First-principles data

Calculations on ordered Cd0.25Hg0.5Zn0.25Te in P-4m2 with HSE03 yield a computed largest energy gap near the Fermi level of 0.621 eV and a computed energy gap between occupied and unoccupied states of 0.621 eV.